Task: estimate the r2SCAN result for the sodium indium oxide NaInO2 [I-42d].
Answer: harmonic average of the effective mass of holes over crystal directions 1.000 m₀

Task: estimate the LDA result for C20H10Br8O4 [P-1].
Answer: harmonic average of the effective mass of holes over crystal directions 2.009 m₀

Task: estimate the rVV10 result for C5H10N2Te2 [C2/c] (at 6 GPa).
Answer: harmonic average of the effective mass of holes over crystal directions 0.764 m₀

Q: What does MGGAC give for ordered Ge0.5Sn0.5Hf2C2 [I-4]?
A: The harmonic average of the effective mass of holes over crystal directions is 1.401 m₀.

Q: What does PBEsol give for the strontium scandium oxide Sr2Sc2O5 [P4/mmm] (on the lattice of Sr2Lu2O5) (remark: doubtful)?
A: The harmonic average of the effective mass of holes over crystal directions is 1.207 m₀.

Q: What does PBEsol give for As2BaO11Ta2 [R-3m] (+3% shear strain between [1-100] and [11-20]) (remark: doubtful)?
A: The harmonic average of the effective mass of holes over crystal directions is 1.516 m₀.

Q: What does r2SCAN give for the calcium hafnium titanium oxide Ca3HfTiO7 [I4mm] (at 16 GPa)?
A: The harmonic average of the effective mass of holes over crystal directions is 1.305 m₀.

Task: estimate the PBEsol result for the lithium silver indium selenide LiAgIn2Se4 [I-4].
Answer: harmonic average of the effective mass of holes over crystal directions 0.377 m₀